crystal & space group & case & theory & result \\
\hline
ScVAu$_4$ & #123 & - & r²SCAN+rVV10 & density of states within about 0.4 eV of the Fermi level 0.457 states/eV per atom; spin polarisation near the Fermi level 30.49 %; largest spin moment on one atom 2.109 μB \\
Ca4RhAg3 & R-3m & neutral Ca vacancy (next to 5 Ag, 6 Ca and 3 Rh), 32-atom cell & r2SCAN & density of states within about 0.4 eV of the Fermi level 0.428 states/eV per atom \\
YZnGa2 & P4/mmm & neutral Zn-on-Y antisite, 32-atom cell & LDA & density of states within about 0.4 eV of the Fermi level 0.416 states/eV per atom \\
TaCo4Ag & F-43m & neutral Ag vacancy, 24-atom cell & HISS & density of states within about 0.4 eV of the Fermi level 0.418 states/eV per atom; spin polarisation near the Fermi level -27.02 %; net spin moment of the cell 23.06 μB; largest spin moment on one atom 2.000 μB \\
NbIr$_2$ & #141 & - & r2SCAN & density of states within about 0.4 eV of the Fermi level 0.559 states/eV per atom \\
YB$_6$ & #221 & - & vdW-DF3-opt1 & density of states within about 0.4 eV of the Fermi level 0.124 states/eV per atom \\
Ti3W3Al2 & R32 & - & r²SCAN+SOC & density of states within about 0.4 eV of the Fermi level 0.958 states/eV per atom \\
VPt$_4$SSe$_9$ & #156 & neutral platinum-site vacancy (site 3 of 4), calculated in a cell of 45 atoms & r²SCAN+D3(BJ)-ATM & density of states within about 0.4 eV of the Fermi level 0.427 states/eV per atom; spin polarisation near the Fermi level 32.65 %; net spin moment of the cell 3.914 μB; largest spin moment on one atom 1.679 μB \\